Computed values

In8AuAg3 [No. 221] was studied in LDA, where its S-wave velocity of the polycrystalline material equals 1.279 km s⁻¹ and its elastic-constant Debye temperature TD equals 152.9 K. Within MACE-MPA-0 (machine-learned potential), Au2Rb5CsBr4 [No. 12] is found to have a S-wave velocity of the polycrystalline material of 1.246 km s⁻¹ and an elastic-constant Debye temperature TD of 117.5 K. Within GGA-PBEsol, La2SeO [P4/mmm] is found to have a S-wave velocity of the polycrystalline material of 2.662 km s⁻¹ and an elastic-constant Debye temperature TD of 311.9 K. In4AsPBi2 [No. 82] was studied in GGA-PBEsol, where its S-wave velocity of the polycrystalline material equals 1.802 km s⁻¹ and its elastic-constant Debye temperature TD equals 189.3 K. Zn4HgTe3S2 [No. 1] was studied in PET-OMAD-S (machine-learned potential), where its S-wave velocity of the polycrystalline material equals 1.986 km s⁻¹ and its elastic-constant Debye temperature TD equals 225.7 K. In3Zn3Ag3Ti2Zr [No. 35] was studied in MACE-MPA-0 (machine-learned potential), where its S-wave velocity of the polycrystalline material equals 1.910 km s⁻¹ and its elastic-constant Debye temperature TD equals 242.7 K. SrFe2Sb2 [P-3m1] was studied in GGA-PBEsol, where its S-wave velocity of the polycrystalline material equals 1.687 km s⁻¹ and its elastic-constant Debye temperature TD equals 198.7 K. AgCd3Nb3Ta3 [No. 38] was studied in PET-MAD-S 1.6 (machine-learned potential), where its S-wave velocity of the polycrystalline material equals 2.112 km s⁻¹ and its elastic-constant Debye temperature TD equals 265.7 K. Na3Fr2I2Cl3 [No. 8] was studied in r²SCAN, where its S-wave velocity of the polycrystalline material equals 1.239 km s⁻¹ and its elastic-constant Debye temperature TD equals 123.9 K. SnHf2GeO8 [No. 21] was studied in SevenNet-0+D3(BJ) (machine-learned potential), where its S-wave velocity of the polycrystalline material equals 2.594 km s⁻¹ and its elastic-constant Debye temperature TD equals 368.0 K. Within GGA-PBEsol, ThRbCsGeS4 [No. 10] is found to have a S-wave velocity of the polycrystalline material of 2.205 km s⁻¹ and an elastic-constant Debye temperature TD of 239.9 K. Within GGA-PBEsol, Cu5Fe4 [No. 139] is found to have a S-wave velocity of the polycrystalline material of 2.327 km s⁻¹ and an elastic-constant Debye temperature TD of 347.9 K. AlWS4 [No. 14] was studied in GGA-PBEsol, where its S-wave velocity of the polycrystalline material equals 3.232 km s⁻¹ and its elastic-constant Debye temperature TD equals 408.3 K. Within PET-OMAD-S+D3(BJ) (machine-learned potential), GaKGeSeS3 [No. 1] is found to have a S-wave velocity of the polycrystalline material of 1.820 km s⁻¹ and an elastic-constant Debye temperature TD of 208.0 K. TlLiNa2I4 [No. 65] was studied in GGA-PBEsol, where its S-wave velocity of the polycrystalline material equals 1.351 km s⁻¹ and its elastic-constant Debye temperature TD equals 140.0 K. Ag2HgSiTe2Se2 [Pc] was studied in r²SCAN, where its S-wave velocity of the polycrystalline material equals 1.295 km s⁻¹ and its elastic-constant Debye temperature TD equals 142.5 K. Within GGA-PBEsol, AuCuBa4O4Cl2 [No. 12] is found to have a S-wave velocity of the polycrystalline material of 1.676 km s⁻¹ and an elastic-constant Debye temperature TD of 192.9 K. Al2InAs2Sb [No. 156] was studied in GGA-PBEsol, where its S-wave velocity of the polycrystalline material equals 2.585 km s⁻¹ and its elastic-constant Debye temperature TD equals 287.3 K. Zn2CdMgTeSe3 [No. 8] was studied in PET-OMAD-S (machine-learned potential), where its S-wave velocity of the polycrystalline material equals 1.955 km s⁻¹ and its elastic-constant Debye temperature TD equals 220.1 K. AlAgSiTe2Se2 [No. 5] was studied in PET-OMAD-S (machine-learned potential), where its S-wave velocity of the polycrystalline material equals 1.944 km s⁻¹ and its elastic-constant Debye temperature TD equals 215.0 K. Hg2MgZn3S6 [Cm] was studied in MACE-MPA-0 (machine-learned potential), where its S-wave velocity of the polycrystalline material equals 2.120 km s⁻¹ and its elastic-constant Debye temperature TD equals 249.4 K. ZrHfCa2SbP3 [No. 6] was studied in PET-MAD-S 1.6 (machine-learned potential), where its S-wave velocity of the polycrystalline material equals 3.162 km s⁻¹ and its elastic-constant Debye temperature TD equals 367.8 K. Within GGA-PBEsol, ZnCu2SiS2Te2 [No. 5] is found to have a S-wave velocity of the polycrystalline material of 2.420 km s⁻¹ and an elastic-constant Debye temperature TD of 290.5 K. Within BEEF-vdW, SnGe3Si6 [Imm2] is found to have a S-wave velocity of the polycrystalline material of 3.763 km s⁻¹ and an elastic-constant Debye temperature TD of 436.8 K.